Q: What does revPBE give for Ge₂Si₂TaTi (space group C2) (remark: doubtful: it includes the strain energy of another functional's geometry)?
A: The formation energy from the elements is -0.35 eV atom⁻¹.

Q: What does r²SCAN+D3(BJ) give for S₄Se₂Sn₃ (space group P1̄)?
A: The formation energy from the elements is -0.53 eV atom⁻¹.

Q: What does r²SCAN+D3(BJ) give for ordered Mg₀.₂Hg₀.₈S (space group R3m) (remark: doubtful: it includes the strain energy of another functional's geometry)?
A: The formation energy from the elements is -0.51 eV atom⁻¹.

Q: What does PW91 give for BaFe₂HfO₆ (space group P4/mmm) (remark: doubtful: it includes the strain energy of another functional's geometry)?
A: The formation energy from the elements is -2.04 eV atom⁻¹.